First-principles data

4H-SiC, Au_Si, substitutional site 2b, coordination number 4 with C ligands, mean bond length at the site 1.89 Å | r²SCAN (remark: the spin is unsure) | local magnetic moment on the Au atom in charge state +2, within its PAW sphere 0.18 μB | local magnetic moment on the Au atom in charge state +1, within its PAW sphere 0.36 μB | local magnetic moment on the Au atom in charge state 0, within its PAW sphere 0.56 μB | local magnetic moment on the Au atom in charge state -1, within its PAW sphere 0.41 μB | local magnetic moment on the Au atom in charge state -2, within its PAW sphere 0.22 μB
wurtzite AlN (space group No. 186), Au_Al | r²SCAN (remark: the spin is unsure) | local magnetic moment on the Au atom in charge state +1, within its PAW sphere 0.76 μB | local magnetic moment on the Au atom in charge state 0, within its PAW sphere 0.57 μB | local magnetic moment on the Au atom in charge state -1, within its PAW sphere 0.35 μB